DFT results

| formula | space group | system | functional | remark | result |
|---|---|---|---|---|---|
| ML MoS2 | - | one impact of a neutral 25 eV Xe atom, incident along the normal, on a line that passes 1.44 Å from S at the top and 1.89 Å from S at the top, slab at 0 K, at the moment of the greatest force on the projectile | RPBE on r2SCAN geometries | not checked against measurements; one trajectory, not a mean | potential energy relative to the slab at rest and the projectile at infinity 10.48 eV |
| Sb⁺ + F + 2e⁻ channel of gas-phase SbF electron ionization | - | - | CCSD(T)//ωB97X-D3(BJ) | not checked against measurements; an atom's spin-orbit lowering may be too small | 0 K thermochemical threshold energy 12.78 eV |
| ZrTi2O | Cmmm | r2SCAN structure, axes c < a < b | LAK + Boltzmann transport with a constant relaxation time | the same calculation in r2SCAN missed its lab check on Hall coefficients for a constant mean free path; the mean Hall coefficient's sign depends on the scattering that is assumed | ordinary Hall effect (OHE) coefficient in a weak a-axis magnetic field at 295 K (negative for electrons) -2.09 ×10⁻¹⁰ m³/C; initial slope dρ_H/dB of the ordinary Hall resistivity for B ∥ b at 295 K (negative if electron-like) 4.66 ×10⁻¹⁰ m³/C; low-field ordinary R_H (295 K, H ∥ c) -1.53 ×10⁻¹⁰ m³/C; orientationally averaged weak-field ordinary Hall coefficient at 295 K 0.347 ×10⁻¹⁰ m³/C |
| gas-phase dissociation Pt(MeCp)⁺ → Pt + MeCp⁺ | - | - | ωB97M-V//ωB97X-D3(BJ) | not checked against measurements; a ground state's spin is unsure | energy of dissociation at 0 K 3.65 eV |
| cubic titanium(III) nitride | Fm-3m | open-type step running in the [11-2] direction on the (111) facet with nitrogen termination, vicinal (153), 4.5 Å terraces, step height one layer, no reconstruction, lowest-energy PBEsol edge termination at mid-range μ, minimum edge CN = 3 on N, N deficit of 1 per period vs. bulk plus terraces | r2SCAN+rVV10 on rescaled PBEsol geometries | this method missed its lab check; the unreconstructed terrace may be unstable against steps | step formation energy per period at chemical potentials midway between the elemental limits -503 meV; formation energy per unit length of step edge (chemical potentials centered between the pure-element bounds) -96.9 meV/Å; formation energy per step period at the chemical potential of elemental titanium -2548 meV; formation energy per step period at the chemical potential of elemental nitrogen 1543 meV |
| gaseous W(CO)(PH3) | - | name: carbonyl(phosphine)tungsten | PBE0-D3(BJ)//ωB97X-D3(BJ) | the singlet is spin-contaminated, so the true gap is probably about twice this | ΔE(triplet → singlet) excluding zero-point energy 0.31 eV |
| beta-trisilicon tetranitride | P63/m | titanium substituting for silicon next to phosphorus substituting for silicon, charge 0, C1 symmetry, local vibrational mode: the only one, mainly a stretch of N-P | RPBE at r2SCAN's lattice | may lie within the host's longitudinal optical band | vibrational frequency in the harmonic approximation 1147 cm-1 |
| wurtzite aluminium nitride | - | interstitial hydrogen next to lithium substituting for aluminum, most stable configuration of each charge state | HSE06 hybrid DFT | not checked against measurements | lowest diagonal component of the elastic dipole tensor in its principal axes, for charge state -1 and a Fermi level at the valence band edge (positive if it swells the crystal) 1.4 eV; intermediate principal component of the defect elastic dipole in charge state -1, Fermi energy at the valence-band maximum, positive for a defect that expands the host 10.5 eV; highest principal component of the elastic dipole tensor, P_max (charge state -1, Fermi level at the valence band maximum, positive for expansion of the host) 10.5 eV |
| isolated system of one neutral copper atom and one neutral tantalum atom | - | screened-to-unscreened ratio of the internuclear potential, for the lowest state found | scalar-relativistic r2SCAN | not checked against measurements | Coulomb screening factor for atoms 0.35 Å apart 0.0863; Coulomb screening factor for atoms 0.4 Å apart 0.0663; Coulomb screening factor for atoms 0.45 Å apart 0.0520; Coulomb screening factor for atoms 0.5 Å apart 0.0413; Coulomb screening factor for atoms 0.6 Å apart 0.0265; Coulomb screening factor for atoms 0.7 Å apart 0.0167 |
| Ti-site-substituted SrTiO3 in the perovskite structure (6 Zr per 8 f.u.) | - | stress-free P21 structure, one SQS configuration | r2SCAN+rVV10 | not checked against measurements | largest O displacement magnitude u_max from ideal positions 0.55 angstrom |
| gas-phase dissociation Y(vinyl)Cl2 → YCl2 + C2H3 | - | - | CCSD(T)//ωB97X-D3(BJ) | not checked against measurements | BDE(0 K) 3.53 eV |
| Au on free-standing pristine 1L h-BN under +4% biaxial strain (tensile) | - | - | RPBE on r2SCAN+rVV10 geometries | the same calculation in r2SCAN+rVV10 missed its lab check | E_b at the lowest-energy site, relative to the free atom (positive = bound) -0.14 eV; penetration transition-state energy vs. free atom 7.52 eV |
| the gas-phase reaction Hf(CH3)2Cp2 + Si(OH)(NH2)3 → Hf(OSi(NH2)3)(CH3)Cp2 + CH4 | - | second reactant: a molecular model of a silanol on nitride; surface modeled: silicon nitride | transition-state theory with Eckart tunneling on ωB97M-V//ωB97X-D3(BJ) | not checked against measurements | log10 P_rxn (per collision, T = 100 °C, high-pressure limit) -9.6; log10 P_rxn (per collision, T = 200 °C, high-pressure limit) -9.3; log10 P_rxn (per collision, T = 300 °C, high-pressure limit) -9.2; log10 P_rxn (per collision, T = 400 °C, high-pressure limit) -9.0 |
| amorphous In-Ga-Zn oxide (In:Ga:Zn = 1:1:2) | - | H atom (of a hydroxyl; nearest O at 0.971 and 2.25 Å; its O has Ga at 1.97 Å (which has 5 O), Zn at 2.10 Å (4 O), Zn at 2.21 Å (4 O)) at interstitial H (charge +1; as a hydroxyl; nearest metals Ga at 2.3 Å, Zn at 2.4 Å, Zn at 2.5 Å, Zn at 2.6 Å and In at 3.1 Å) | LAK on r2SCAN geometries | such values missed their lab check, which had only other elements; a learned potential made the glass | ²H NMR quadrupolar coupling parameter C_Q 0.291 MHz; EFG asymmetry parameter η 0.04 |
| bare Al(111) | - | recoil ejection of Al from the surface, kick 50° from the outward normal at a random open azimuth to the Al atom, which has 9 Al-Al bonds to the surface and is outermost, 0.83 nm² cell at 0 K, one trajectory after a recoil of 6.658 eV | r2SCAN molecular dynamics | - | net upward shift of the aluminum atom 81.51 fs into the trajectory 3.52 angstrom; net upward shift of the aluminum atom 98.33 fs into the trajectory 4.01 angstrom; net upward shift of the aluminum atom 119.93 fs into the trajectory 4.53 angstrom; net upward shift of the aluminum atom 143.37 fs into the trajectory 5.00 angstrom |
| amorphous SiO2 with a surface OH density of 4.1 nm⁻² | - | etch step (*O)3SiF + NH3(g) → (*O)2SiF(NH2) + *OH (NH3 breaking the Si-O back bond), 1.45 nm² slab cell, reaction at the Si with starting bonds of 1.58 Å to F and 1.60, 1.61 and 1.63 Å to O, of which the 1.61 Å one is cleaved | rev-vdW-DF2//r2SCAN+rVV10 | r2SCAN+rVV10 missed its lab check on barriers; a higher saddle may lie on the way; one patch of a glass that a learned potential made; one site of one small amorphous model; the reference surface relaxed to a lower form; the surface is metastable, as it has a lower form | intrinsic activation barrier (referenced to the adsorbed reactants) 1.04 eV; relative TS energy (separated reactants = 0) 0.34 eV; ΔE‡_rev 1.04 eV |
| Ho(C5H5)3 in solid form | - | molecules joined by long bonds, space group P21/c, 8 formula units per primitive cell | rev-vdW-DF2 | - | ρ 2.133 g/cm^3; unit-cell length along the unique axis 14.051 angstrom |
| Zn(NH2)⁻ formation by electron attachment to gas-phase ZnH(NH2) with loss of a neutral hydrogen atom | - | - | r2SCAN-D4//ωB97X-D3(BJ) | not checked against measurements | 0 K thermochemical threshold energy 2.28 eV |
| W (110), bare | - | reaction MoF6 → MoF5* + F* at a full inhibitor layer of aniline (bound by aniline → C6H6N* + ½ H2; 2.0 per nm²), less one molecule per cell,, 1.48 nm² supercell, gas pressure 10 Pa | transition-state theory on rev-vdW-DF2//r2SCAN+rVV10 | not checked against measurements; from a constrained structure, not a true saddle; other bonds change too; with estimated vibrations | log10 of the rate constant of the reverse reaction in s⁻¹ at 400 °C 4.7; log10 of the reaction probability at 400 °C 0.0 |
| wurtzite GaN with Be on 6.25% of the cation sites and compensating vacancies on 2.08% of the N sites | - | no applied stress, one SQS realization with cell contents Ga45Be3N47, uniformly poled (one domain) | r2SCAN meta-GGA | not checked against measurements | piezoelectric stress coefficient e33 0.73 C/m2; piezoelectric stress coefficient e31 -0.37 C/m2; piezoelectric stress coefficient e15 -0.25 C/m2; effective e31 of a clamped film -0.54 C/m2 |
| amorphous In-Zn-O with In:Zn = 1:5 | - | O atom (bonded to 4 Zn; 2.99 Å from the defect) at an O vacancy holding one H (charge +1; as H on metal; the missing O was bonded to 4 Zn; nearest metals Zn at 1.9 Å, Zn at 2.0 Å, Zn at 2.0 Å, Zn at 2.8 Å and Zn at 3.1 Å) | r2SCAN meta-GGA | such values missed their lab check; a learned potential made the glass | electric quadrupole coupling constant C_Q of the O-17 nucleus 2.37 MHz; EFG asymmetry parameter η 0.89 |
| theta-aluminum(III) oxide | - | vacancy on the oxygen sublattice next to nitrogen substituting for oxygen, most stable configuration of each charge state | DD-r2SCAN | not checked against measurements | lowest diagonal component of the elastic dipole tensor in its principal axes, for charge state +1 and a Fermi level at the valence band edge (positive if it swells the crystal) 1.2 eV; intermediate principal component of the defect elastic dipole in charge state +1, Fermi energy at the valence-band maximum, positive for a defect that expands the host 3.6 eV; highest principal component of the elastic dipole tensor, P_max (charge state +1, Fermi level at the valence band maximum, positive for expansion of the host) 9.5 eV |
| isolated system of one neutral manganese atom and one neutral molybdenum atom | - | energies in the center-of-mass system, collision at zero impact parameter, lowest state found | scalar-relativistic ωB97M-V | not checked against measurements | closest-approach distance at 1 eV 1.907 angstrom; closest-approach distance at 3 eV 1.621 angstrom; closest-approach distance at 10 eV 1.397 angstrom; closest-approach distance at 30 eV 1.212 angstrom; closest-approach distance at 100 eV 0.992 angstrom; closest-approach distance at 300 eV 0.794 angstrom |
| gas-phase dissociation C2F5CN⁺ (much stretched) → CF3CFCN⁺ + F | - | parent molecule: pentafluoropropionitrile | ωB97M-V//ωB97X-D3(BJ) | not checked against measurements; DFT may falsely share the charge between the ion's pieces | energy of dissociation at 0 K 2.47 eV |